Computed values

HfMoN2 (P-6m2, #187)
functional: PBEsol
remark: doubtful
mean distance from the Mo site to its 4 nearest neighbours: 2.109 Å